First-principles data

PdCu4 (I4/m), +1.5% uniaxial strain along [001] by MACE-MPA-0 (machine-learned potential) → minimum optical phonon frequency ω_min at the Γ point (imaginary modes negative) 130.2 cm^-1